{"compound": "AuAgIn", "space_group": "P4/nmm", "method": "DFT (PBEsol)", "E_f [eV/atom]": -0.10}
{"compound": "AlCdIn3O8Zn", "space_group": "R3m, rhombohedral", "method": "optPBE-vdW", "E_f [eV/atom]": -1.82}